{"formula": "Sr4Li4CuAg3O8", "sg": "Pm", "xc": "DFT-r2SCAN", "remark": "doubtful: the cell and its end members may not have kept one structure", "energy of mixing from SrLiCuO2 and SrLiAgO2 in the P-4m2 structure [meV/atom]": -6.558}